Calculated properties

Crystal	Space group	System	Functional	Remark	⁶⁷Zn Fermi contact parameter a [MHz]	Zn-67 anisotropic HFCC A_dip (A∥ = A_iso + 2A_dip) [MHz]
wurtzite ZnO	P63mc	Mn on Zn's site, charge +1, spin 2, about Cs symmetry, nucleus: Zn with 4 O at 1.96 to 2.02 Å, 3.27 Å from the atom with the most spin, mean of 2 alike	PBEsol on HSE06 geometries	the isotropic part lacks core polarization	1.96	0.16
IGZO	P2/m, no. 10	defect pair of zinc on the gallium site and a hydrogen interstitial defect (Zn_{Ga}–H_{i}), Ga and Zn ordered in rows, charge +1, spin 1/2, about C1 symmetry, nucleus: Zn with 5 O at 1.93 to 2.17 Å, part of the defect, 2.06 Å from the atom with the most spin	DFT-HSE06	the isotropic part lacks core polarization	-13.2	-0.67